DFT results

When Sr on the Ba site (site 1 of 2) in Ba₃Fe₂O₉Zn (space group P3̄m1) (1 out of 6) is calculated with HSE06, the net magnetic moment of the simulation cell (spin only) is 12.27 μ_B and the maximum spin magnetic moment on a single atom is 3.116 μ_B.